Computed values

lithium hexachloroniobate (LiNbCl6) (R-3), -0.8% [0001] uniaxial strain by GGA-PBEsol → cell volume per atom 22.8 Å^3/atom
CaAl2SnO6 (R32), pressure: 7.5 GPa by SevenNet-0 (machine-learned potential) → cell volume per atom 9.8 Å^3/atom
NbWAl10 (R-3), +1% uniaxial strain along [0001] by r²SCAN → cell volume per atom 15.6 Å^3/atom
La2Au3Sb (Pmm2), +1% biaxial strain in the (001) plane by GGA-PBE → cell volume per atom 26.3 Å^3/atom
Li2NbOsSe6 (R3) by GGA-PBE → cell volume per atom 20.9 Å^3/atom
scandium tantalate (ScTaO4) (Cmmm), (001)-plane biaxial strain: +0.8% by GGA-PBEsol → cell volume per atom 12.0 Å^3/atom
W4S7Se (P3m1), (0001)-plane biaxial strain: +1% by PBE+D3(BJ) → cell volume per atom 18.0 Å^3/atom
Ti3Co3GeSi2 (P-6) by GGA-PBEsol → cell volume per atom 12.8 Å^3/atom